{"formula": "RuNiGe2", "sg": "Fm-3m", "xc": "LDA", "density of states within about 0.2 eV of the Fermi level [states/eV per atom]": 0.898, "mean Fermi velocity [10⁵ m/s]": 3.701}
{"formula": "HgPbS2", "sg": "P-4m2", "case": "pressurized to 1.5 GPa", "xc": "r²SCAN", "remark": "without LO-TO splitting", "highest zone-center phonon [cm⁻¹]": 263}